crystal, space group, case, functional, slip vector magnitude [Å]
InSb (indium(III) antimonide), F-43m, "γ-line for a rigid shift of 1/2[1-10] on the (111) plane, glide set", r²SCAN, 4.635